Calculated properties

We ran DFT (PBEsol) on RhThSb (F-43m, No. 216) and found that its compression modulus is 125 GPa.
We ran DFT (PBEsol) on ZnMgSr4Sb4 (Cm, No. 8) (-1.5% biaxial strain in the (001) plane) and found that its hole conductivity effective mass (directional harmonic mean) is 0.248 m_0, its E_strain is 2.966 meV per atom and its average in-plane normal stress (+ tensile, − compressive) is -0.972 GPa.
When Au2CaSi2 (I4/mmm, No. 139) is calculated with WC, the DOS near E_F (about ±0.2 eV) is 0.279 states/eV per atom.
When CrMoAs2 (Pmc21) (at 8 GPa) is calculated with CHGNet 0.3.0 (machine-learned potential), the average volume per atom is 15 Å³/atom.
We ran DFT (PBEsol) on Sc2Pr2PbO7 (I4/mmm, No. 139) and found that its computed E_gap is 0.0 eV.
We ran rMS-RPBEl on PtIr2 (P-3m1, No. 164) and found that its DOS near E_F (about ±0.2 eV) is 1.092 states/eV per atom and its average Fermi velocity is 4.995 10⁵ m/s.
We ran HSE06+D3(BJ) on C22H18Cl2N2Pd (P-1, No. 2) (at 2 GPa) and found that its computed E_gap is 3.7 eV.
When TiNbC (P-3m1) (P-3m1 order with 25% unlike pairs) is calculated with SOGGA11, the average volume per atom is 14 Å³/atom.
When NbCdI4 (C2/m) is calculated with r²SCAN+D3(BJ) (remark: doubtful: the cells may be in different spin or electronic states, so their differences needn't come from the stated change), the formation enthalpy is -0.7 eV atom⁻¹.
We ran MACE-MPA-0 (machine-learned potential) on MgCd2Zn2O5 (F222) and found that its average volume per atom is 14 Å³/atom.
When L12 Ru3Nb (+2.4% uniaxial strain along [110]) is calculated with DFT (PBEsol), the average volume per atom is 14 Å³/atom.
We ran PBEsol+U on BaTiO3 (Amm2) and found that its computed E_gap is 2.5 eV. When BaTiO3 (P4mm) is measured, the band gap is 3.3 eV (n-type).
When SnGeSeTe3 (Cmc21, No. 36) is calculated with DFT (LDA) (remark: doubtful: it includes the strain energy of another functional's geometry), the formation enthalpy is -0.1 eV atom⁻¹.
When MnAu5 (Pmmn) (+2.4% biaxial strain in the (100) plane) is calculated with DFT (LDA), the computed E_gap is 0.0 eV.
We ran DFT (r2SCAN) on Ti3Nb2ZrGe2Si (Amm2, No. 38) (-1.2% biaxial strain in the (010) plane) and found that its computed E_gap is 0.0 eV.
When Ni5Co4Fe3 (P4/mmm, No. 123) is calculated with DFT (PBEsol), the magnetic moment per atom is 1.4 μB per atom.
We ran DFT (r2SCAN) on BAlSb2 (Cm, No. 8) and found that its DOS near E_F (about ±0.2 eV) is 0.325 states/eV per atom and its average Fermi velocity is 8.053 10⁵ m/s.
We ran r²SCAN+rVV10 on Sn3Si5C6Ge2 (P3m1, No. 156) (+1.6% biaxial strain in the (0001) plane) (remark: doubtful: a label or description may not fit the structure that was computed) and found that its longest Si–neighbour distance in the first coordination sphere is 2.025 Å.
We ran DFT (r2SCAN) on RhAuMnHf (F-43m, No. 216) and found that its DOS near E_F (about ±0.2 eV) is 0.565 states/eV per atom, its average Fermi velocity is 6.225 10⁵ m/s, its degree of spin polarisation around E_F is -14.10 %, its modulus of rigidity (Hill average) is 28.95 GPa, its isotropic Young's modulus in the Voigt–Reuss–Hill (VRH) scheme is 82.04 GPa and its C11 is 174.3 GPa.
When AlGa3La12 (P4/mmm, No. 123) is calculated with PET-OMat-S (machine-learned potential), the lowest optical phonon frequency at Γ (imaginary shown as negative) is 12.83 1/cm.
We ran PBEsol+DMFT on BiNbSc (I4/mmm, No. 139) (on the lattice of ScZrBi) and found that its largest local d moment surviving at long times in the paramagnet is 0.116 Bohr magnetons, its largest instantaneous d-shell magnetic moment is 1.743 Bohr magnetons and its quasiparticle mass enhancement is 1.073.
We ran PET-OMAD-S (machine-learned potential) on Ti2VPtN (P4/mmm) (remark: without LO-TO splitting) and found that its highest phonon wavenumber at q = 0 (without LO–TO splitting) is 741 1/cm.
When Ni2Ir3 (I4/mmm, No. 139) is calculated with DFT (r2SCAN), the average volume per atom is 13 Å³/atom.
When Nb2V2Pt (P2/m) is calculated with PET-MAD-S 1.6 (machine-learned potential), the average volume per atom is 16 Å³/atom.